DFT results

LaPt3B (P6/mmm)
functional: DFT (PBEsol)
density: 14.85 g/cm³
mean nearest-neighbour (NN) spacing: 2.413 Å
cell parameter a: 5.465 Å
unit cell dimension c: 6.353 Å
mean distance between the La site and its first-shell neighbors: 3.162 Å

Mn2ZrPbO6 (R3)
functional: DFT (PBEsol)
density: 7.142 g/cm³
mean nearest-neighbour (NN) spacing: 2.001 Å
cell parameter a: 5.322 Å
unit cell dimension c: 14.34 Å
mean bond length between the Pb site and its 6 nearest neighbours: 2.521 Å

FeLiNO$_{4}$ (Pnma)
functional: DFT (PBEsol)
remark: not the ground state
density: 3.691 g/cm³
mean nearest-neighbour (NN) spacing: 1.555 Å
cell parameter a: 9.772 Å
lattice parameter b: 5.777 Å
unit cell dimension c: 4.488 Å
mean bond length between the N site and its 4 nearest neighbours: 1.402 Å

Li8GeO6 (R-3)
functional: DFT (PBEsol)
density: 3.089 g/cm³
mean nearest-neighbour (NN) spacing: 1.916 Å
cell parameter a: 5.331 Å
unit cell dimension c: 14.69 Å
mean bond length between the Ge site and its 6 nearest neighbours: 1.957 Å

Ru7Ir3 (P-6m2)
functional: DFT (PBEsol)
density: 15.71 g/cm³
mean nearest-neighbour (NN) spacing: 2.638 Å
cell parameter a: 2.704 Å
unit cell dimension c: 21.44 Å
mean bond length between the Ir site and its 12 nearest neighbours: 2.702 Å

NbMoN2 (Pmm2)
functional: DFT (PBEsol)
density: 8.809 g/cm³
mean nearest-neighbour (NN) spacing: 2.185 Å
cell parameter a: 2.832 Å
lattice parameter b: 2.886 Å
unit cell dimension c: 5.001 Å
mean bond length between the Nb site and its 6 nearest neighbours: 2.190 Å

AgBrFNa (R3m)
functional: DFT (PBEsol)
density: 5.045 g/cm³
mean nearest-neighbour (NN) spacing: 2.524 Å
cell parameter a: 3.803 Å
unit cell dimension c: 18.11 Å
mean bond length between the F site and its 6 nearest neighbours: 2.519 Å

ordered Ca$_{0.5}$Sr$_{0.5}$SnO$_{3}$ (Amm2)
functional: DFT (PBEsol)
density: 5.737 g/cm³
mean nearest-neighbour (NN) spacing: 2.124 Å
cell parameter a: 8.087 Å
lattice parameter b: 5.712 Å
unit cell dimension c: 5.779 Å
mean bond length between the Sn site and its 6 nearest neighbours: 2.032 Å

WReS2Te2 (P-6m2, hexagonal)
functional: PBE+D3(BJ)
density: 9.570 g/cm³
mean nearest-neighbour (NN) spacing: 2.569 Å
cell parameter a: 3.242 Å
unit cell dimension c: 13.14 Å
mean bond length between the Re site and its 6 nearest neighbours: 2.710 Å

AlInTe$_{3}$ (P6$_{3}$/mmc)
functional: DFT (PBE)
density: 5.367 g/cm³
mean nearest-neighbour (NN) spacing: 2.818 Å
cell parameter a: 4.607 Å
unit cell dimension c: 17.66 Å
mean distance between the Te site and its first-shell neighbors: 2.928 Å

In2SeS (P-6m2)
functional: PBE+D3(BJ)
remark: doubtful
density: 5.094 g/cm³
unit cell dimension c: 16.35 Å

ordered PdGe$_{0.5}$Si$_{0.5}$ (P2$_{1}$/m)
functional: DFT (PBE)
density: 8.209 g/cm³
mean nearest-neighbour (NN) spacing: 2.480 Å
cell parameter a: 5.738 Å
lattice parameter b: 3.513 Å
unit cell dimension c: 6.295 Å
angle between the a and c axes of the conventional cell: 90.00 degrees